Simulation summary

- Cd2BeO3 (space group Cmc21): hybrid DFT (HSE06) magnetization M 0.00 μB per atom
- Bi2I5Cl (space group #8): r²SCAN+rVV10 calculated smallest valence-to-conduction band separation at the same k-point 2.08 eV
- BiBr3 (space group R-3c): DD-RSH-CAM with spin-orbit coupling offset of the lowest direct gap above the band gap calculated with DD-RSH-CAM 0.00 eV
- K4BaV2S8 (space group Ibam): r²SCAN+rVV10 D_calc 2.69 g/cm3, formation energy ΔE_cp relative to the most competing phases -8 meV atom⁻¹, atomisation energy per atom 4.20 eV atom⁻¹
- K2ZrPd2 (space group #129): DFT (r2SCAN) magnetization M 0.00 μB per atom
- ecandrewsite (ZnTiO3): vdW-DF3-opt2 E_form -2.59 eV atom⁻¹; vs measured: formation enthalpy = -309.1 kcal/mol (298 K)
- NaLiZnSe2 (space group #156): hybrid DFT (HSE06) E_form -1.14 eV atom⁻¹
- Ba2PtBi2 (space group #71), wavelength: 633, thickness: 10: DFT-PBEsol minimum plasma frequency over polarization directions 0.97 eV, ratio of the second-largest to the largest principal plasma energy 0.75, power reflection coefficient at 633 nm 49 %, localized surface plasmon resonance quality factor −ε_1/ε_2 at 633 nm 0.00, lightness in CIE L*a*b* colour space 76, a* (redness/greenness) -5
- AgTi2(AsO4)3 (space group #167): DFT (r2SCAN) magnetization M 0.00 μB per atom
- Ca2Pb7F18 (space group #136): a learned potential, harmonic, on a structure that the potential relaxed and DFT didn't minimum optical mode frequency at Γ from a machine-learning force field (MLFF, imaginary modes negative) 40 cm-1, highest Γ-point phonon frequency without LO-TO splitting (machine-learning potential) 369 cm-1, lowest cell-doubling zone-boundary phonon frequency (MLIP, imaginary modes shown as negative) 26 cm-1, largest imaginary phonon frequency from a machine-learning potential (given as negative, 0 if none) 0 cm-1, maximum phonon frequency (machine-learning potential) 382 cm-1, average phonon frequency from a machine-learning interatomic potential 177 cm-1
- KZn(BH4)3 (space group #146): the Bethe-Salpeter equation (on r²SCAN's bands) total oscillator strength per unit volume of the lowest-energy bright exciton 0.26 per nm³, energy of the lowest singlet exciton relative to the lowest triplet 363.7 meV, lowest bright exciton oscillator strength for optimally polarised light 0.4 per nm³, BSE-calculated electron–hole binding energy of the lowest-lying spin-singlet exciton 1.912 eV, splitting between the lowest singlet and the lowest bright exciton 0.000 meV
- TlGaAs2 (space group #31): r²SCAN+rVV10 D_calc 6.76 g/cm3, formation energy ΔE_cp relative to the most competing phases 69 meV atom⁻¹, atomisation energy per atom 3.03 eV atom⁻¹, DOS at the Fermi level 0.00 per eV per atom
- NaTe2O6 (space group #1): DFT (r2SCAN) D_calc 4.88 g/cm3, formation energy ΔE_cp relative to the most competing phases 39 meV atom⁻¹, atomisation energy per atom 3.71 eV atom⁻¹
- FePSe (space group P21/c): DFT (r2SCAN) D_calc 6.36 g/cm3, formation energy ΔE_cp relative to the most competing phases 121 meV atom⁻¹, atomisation energy per atom 3.79 eV atom⁻¹; vs measured: density = 6.2 g/cm³ (arsenopyrite type, 298 K, X-ray density)
- HI (space group #198): r²SCAN+rVV10 E_form 0.03 eV atom⁻¹
- Zr2Se3 (space group #160): r²SCAN+D4 minimum plasma frequency over polarization directions 1.10 eV, localized surface plasmon resonance quality factor −ε_1/ε_2 at 633 nm 0.00, power reflection coefficient at 633 nm 37 %, solar absorptance of a flat surface 67 %